Gd2O (Pn-3m); r²SCAN; calculated bandgap: 0.00 eV
Os2Sb3AsTe2 (P-1); r²SCAN+rVV10; theoretical density: 9.15 g/cm³; cohesive energy (E<sub>coh</sub>): 4.32 eV atom⁻¹; DOS at the Fermi level: 0.00 per eV per atom